amorphous (Ta2O5)0.55(Nb2O5)0.45 was studied in r2SCAN+rVV10 (remark: a learned potential made the glass), where its density ρ equals 5.713 g/cm^3, its E-modulus equals 71.9 GPa, its average cation coordination number equals 5.55, its avg. bond length equals 1.954 angstrom and its formation energy per atom equals -2.93 eV per atom. Within r2SCAN+rVV10, amorphous Hf57Zr32La11 oxide (remark: a learned potential made the glass) is found to have a density ρ of 7.787 g/cm^3, an E-modulus of 133 GPa, an average cation coordination number of 6.48, an avg. bond length of 2.163 angstrom and a formation energy per atom of -3.72 eV per atom. Within r2SCAN+rVV10, amorphous Al93Hf7 oxynitride with 16% N (remark: a learned potential made the glass) is found to have a density ρ of 3.791 g/cm^3, an E-modulus of 172 GPa, an average cation coordination number of 4.55, an avg. bond length of 1.849 angstrom and a formation energy per atom of -2.92 eV per atom. amorphous (GeO2)0.39(BaO)0.37(SiO2)0.24 was studied in r2SCAN+rVV10 (remark: a learned potential made the glass), where its density ρ equals 4.398 g/cm^3, its E-modulus equals 48.8 GPa, its average cation coordination number equals 5.42, its avg. bond length equals 2.289 angstrom and its formation energy per atom equals -2.59 eV per atom. Within r2SCAN+rVV10, amorphous (HfO2)0.438(ZrO2)0.438(Al2O3)0.124 (remark: a learned potential made the glass) is found to have a density ρ of 6.622 g/cm^3, an E-modulus of 140 GPa, an average cation coordination number of 6.03, an avg. bond length of 2.065 angstrom and a formation energy per atom of -3.59 eV per atom. Within r2SCAN+rVV10, amorphous (SiO2)0.8(GeO2)0.2 (remark: a learned potential made the glass) is found to have a density ρ of 2.540 g/cm^3, an E-modulus of 60.6 GPa, an average cation coordination number of 4.00, an avg. bond length of 1.647 angstrom and a formation energy per atom of -2.71 eV per atom. Within r2SCAN+rVV10, amorphous (SiO2)0.15(TeO2)0.85 (remark: a learned potential made the glass) is found to have a density ρ of 5.196 g/cm^3, an E-modulus of 44.5 GPa, an average cation coordination number of 4.07, an avg. bond length of 1.920 angstrom and a formation energy per atom of -1.36 eV per atom. Within r2SCAN+rVV10, amorphous Si0.92B0.08O0.621N0.893 (remark: a learned potential made the glass) is found to have a density ρ of 2.761 g/cm^3, an E-modulus of 177 GPa, an average cation coordination number of 3.89, an avg. bond length of 1.687 angstrom and a formation energy per atom of -1.71 eV per atom. amorphous Si31Te60Se9 was studied in r2SCAN+rVV10 (remark: a learned potential made the glass), where its density ρ equals 4.321 g/cm^3, its E-modulus equals 15.8 GPa, its average atomic coordination equals 2.64, its avg. bond length equals 2.521 angstrom and its formation energy per atom equals -0.0361 eV per atom. amorphous (ZnO)0.509(SiO2)0.335(In2O3)0.156 was studied in r2SCAN+rVV10 (remark: a learned potential made the glass), where its density ρ equals 4.997 g/cm^3, its E-modulus equals 94.9 GPa, its average cation coordination number equals 4.56, its avg. bond length equals 1.954 angstrom and its formation energy per atom equals -2.12 eV per atom. Within r2SCAN+rVV10, amorphous Ge21Te24Se55 (remark: a learned potential made the glass) is found to have a density ρ of 4.594 g/cm^3, an E-modulus of 13.8 GPa, an average atomic coordination of 2.45, an avg. bond length of 2.467 angstrom and a formation energy per atom of -0.0928 eV per atom. Within r2SCAN+rVV10, amorphous (SiO2)0.684(Na2O)0.132(P2O5)0.105(B2O3)0.079 (remark: a learned potential made the glass) is found to have a density ρ of 2.318 g/cm^3, an E-modulus of 48.3 GPa, an average cation coordination number of 4.15, an avg. bond length of 1.781 angstrom and a formation energy per atom of -2.72 eV per atom. amorphous La60W33Te7 oxide was studied in r2SCAN+rVV10 (remark: a learned potential made the glass), where its density ρ equals 6.224 g/cm^3, its E-modulus equals 55.5 GPa, its average cation coordination number equals 6.31, its avg. bond length equals 2.310 angstrom and its formation energy per atom equals -3.04 eV per atom. Within r2SCAN+rVV10, amorphous (SiO2)0.78(P2O5)0.099(CaO)0.121 (remark: a learned potential made the glass) is found to have a density ρ of 2.386 g/cm^3, an E-modulus of 58.1 GPa, an average cation coordination number of 4.16, an avg. bond length of 1.709 angstrom and a formation energy per atom of -2.88 eV per atom. Within a learned potential, amorphous Ga15Ge11Se74 is found to have a density ρ of 4.251 g/cm^3, a total atom concentration of 33.29 atoms/nm³ and an average coordination number Z of 2.599. Within r2SCAN, amorphous Co46Ni29Zr16Mo9 (remark: a learned potential made the glass) is found to have a density ρ of 8.612 g/cm^3, an average atomic coordination of 12.2, an avg. bond length of 2.636 angstrom and a formation energy per atom of -0.00862 eV per atom.